First-principles data

Formula & Symmetry & System & Theory & Result \\
\hline
Rh2Rb3CsSb4 & Amm2, no. 38 & - & GGA-PBEsol & heat of formation -0.31 eV per atom \\
V3Mo2 & R-3m & - & SevenNet-l3i5 (machine-learned potential) & atomic volume 14.3 Å³/atom \\
L12 Pt3Cr & Pm-3m, no. 221 & - & HSE12s & density of states within about 0.2 eV of the Fermi energy 1.021 states/eV per atom; degree of spin polarisation around EF 41.38 %; VRH shear modulus G 51.87 GPa; aggregate Young's modulus Y (VRH) 142.0 GPa; c11 185.7 GPa; c12 178.4 GPa \\
NbMo2S4Se2 & P3m1 & - & DFT-LDA & calculated band gap 0.00 eV \\
Nb3TaP4 & P2_1/m, no. 11 & at p = 3 GPa & MACE-MPA-0 (machine-learned potential) & atomic volume 15.8 Å³/atom \\
C36H32O4 & P-1, no. 2 & - & rev-vdW-DF2 & calculated minimum direct energy gap 3.433 eV \\
ReK2F6 & P-3m1, no. 164 & - & GGA-PBEsol & bulk modulus 30 GPa \\
Ag2Ir2Ca3SrN2 & Pmna, no. 53 & - & HSE06 hybrid DFT & calculated band gap 0.00 eV \\